Calculated properties

- WLa₂N₄ [Fddd], (001) face, 9.8 Å thick film: r2SCAN+SOC conduction band minimum below the vacuum level 3.5 eV